FeSi-type CoSi, Zn-on-Co substitution, 1 in 16 | PBEsol (remark: doubtful) | M_tot per cell: 0.006 Bohr magnetons | maximum site-projected spin moment: 0.001 Bohr magnetons
monoclinic ZnSiO₃(100) surface (C2/m), 5.9 Å film | PBEsol+D3(BJ) | E_vac − E_CBM: 4.31 eV
MoPt2-type Ni₂V(110) surface, 10.2 Å film | PBEsol | density of electronic states g(E) within roughly 0.2 eV on either side of the Fermi level: 0.918 states/eV per atom
Mg2AsCl (R3m), (11-20) surface, 6.5 Å film | HSE06 | theoretical Eg (direct): 1.317 eV